First-principles data

[PET-OMat-S (machine-learned potential)] orthorhombic PtCoB (Fmmm, #69) (remark: doubtful: it relaxed to a cell whose proportions differ from the given one's by over 8%): average volume per atom = 11 A^3/atom